DFT results

| compound | symmetry | case | functional | remark | result |
|---|---|---|---|---|---|
| Al | Fm-3m | W on Al's site at the 1/2⟨110⟩ edge dislocation, Burgers vector 1/2⟨110⟩, line along ⟨112⟩, glide plane (111), one defect per 9.8 Å of line | RPBE on PBEsol geometries | the same calculation in r2SCAN missed its lab check; only the best place tried, as it's hardly bound or is repelled | defect–dislocation interaction energy, with attraction counted as positive -0.04 eV |
| InP | #216 | Be_In substitutional defect at a 90° Shockley partial with P core, Burgers vector 1/6⟨112⟩, line along ⟨110⟩, glide plane (111), core structure: glide set, with the double-period reconstruction, one defect per 16.7 Å of line | dielectric-dependent r2SCAN hybrid on r2SCAN geometries | the same calculation in r2SCAN missed its lab check in Si; includes the potential of a charged line, which depends on the cell | binding energy to the dislocation in charge state -1 (positive = attractive) 0.52 eV |
| Mo | Im-3m | Hf on Mo's site at the ⟨100⟩ edge dislocation, Burgers vector ⟨100⟩, line along ⟨011⟩, glide plane (011), one defect per 8.9 Å of line | RPBE on PBEsol geometries | the same calculation in r2SCAN missed its lab check in other metals | defect–dislocation interaction energy, with attraction counted as positive 0.90 eV |
| Si | Fd-3m | Te on Si's site at the 30° Shockley partial, Burgers vector 1/6⟨112⟩, line along ⟨110⟩, glide plane (111), core structure: glide set, with its core atoms paired along the line, one defect per 15.4 Å of line | dielectric-dependent r2SCAN hybrid on r2SCAN geometries | the same calculation in r2SCAN missed its lab check | dislocation binding energy with the Fermi level at the middle of the band gap, positive if attractive, defect charge +2 in the bulk and +1 at the dislocation core 0.52 eV |
| GaAs | F-43m | Ga on As's site at the As core of the 30° Shockley partial, Burgers vector 1/6⟨112⟩, line along ⟨110⟩, glide plane (111), core structure: glide set, with its core atoms paired along the line, one defect per 16.0 Å of line | r²SCAN | this method missed its lab check in Si; includes the potential of a charged line, which depends on the cell | segregation energy to the dislocation with EF at VBM + 0.1 eV, sign chosen so that positive means attraction 1.25 eV; segregation energy to the dislocation with EF at VBM + 0.65 eV, sign chosen so that positive means attraction 1.21 eV |
| SiC | #186 | H interstitial at a threading edge dislocation, 4H crystal, dislocation running along [0001], b = 1/3⟨11-20⟩, plane of glide (1-100), energetically preferred core of those found, line coverage of one defect per 10.1 Å | r²SCAN | this method missed its lab check in Si; may not be converged with the cell's size; a better reconstructed core would probably bind less | dislocation binding energy with the Fermi level at the middle of the band gap, positive if attractive, defect charge +1 in the bulk and -1 at the dislocation core 3.92 eV; binding energy to the dislocation in charge state +1 (positive = attractive) 3.29 eV; binding energy to the dislocation in charge state 0 (positive = attractive) 4.40 eV; binding energy to the dislocation in charge state -1 (positive = attractive) 4.02 eV |
| GaN | #186 | V_N at an (a+c)-type threading dislocation, b = 1/3⟨11-23⟩, line direction [0001], slip plane (1-100), lowest-energy core found, one defect every 10.4 Å along the line | HSE06 on r2SCAN geometries | the same calculation in r2SCAN missed its lab check in Si; may not be converged with the cell's size | binding energy to the dislocation in charge state +1 (positive = attractive) 2.78 eV |
| W | Im-3m | interstitial O at the 1/2⟨111⟩ screw dislocation, Burgers vector 1/2⟨111⟩, line along ⟨111⟩, one defect per 8.2 Å of line | GGA-PBEsol | the same calculation in r2SCAN missed its lab check | defect–dislocation interaction energy, with attraction counted as positive 1.84 eV |
| Ge | Fd-3m | Sn on Ge's site at the 30° Shockley partial, Burgers vector 1/6⟨112⟩, line along ⟨110⟩, glide plane (111), core structure: glide set, with its core atoms paired along the line, one defect per 16.1 Å of line | HSE06 on r2SCAN geometries | the same calculation in r2SCAN missed its lab check in Si; an electronic state is unsure | binding energy to the dislocation in charge state 0 (positive = attractive) 0.24 eV |
| Rh | Fm-3m | Nb on Rh's site at the 1/2⟨110⟩ 60° dislocation, Burgers vector 1/2⟨110⟩, line along ⟨110⟩, glide plane (111), one defect per 8.0 Å of line | RPBE on PBEsol geometries | the same calculation in r2SCAN missed its lab check in other metals | defect–dislocation interaction energy, with attraction counted as positive 0.35 eV |
| CdTe | #216 | Mg_Cd at the Cd core of the 30° Shockley partial dislocation, Burgers vector 1/6⟨112⟩, line along ⟨110⟩, glide plane (111), core structure: glide set, unreconstructed, one defect per 18.5 Å of line | HSE06 on r2SCAN geometries | the same calculation in r2SCAN missed its lab check in Si; only the best place tried, as it's hardly bound or is repelled | binding energy to the dislocation in charge state 0 (positive = attractive) 0.02 eV |
| Ir | Fm-3m | Bi on Ir's site at the 1/2⟨110⟩ 60° dislocation, dislocation with b = 1/2⟨110⟩ lying along ⟨110⟩ in the (111) slip plane, defect–image distance 8.1 Å along the line | GGA-PBEsol | the same calculation in r2SCAN missed its lab check in other metals | defect–dislocation interaction energy, with attraction counted as positive 1.83 eV |